Calculated properties

Au₅PdK₄ [C2/m, No. 12]
functional: r²SCAN
bulk modulus: 40 GPa

Hf5Ge3C [P63/mcm]
functional: r²SCAN
bulk modulus: 154 GPa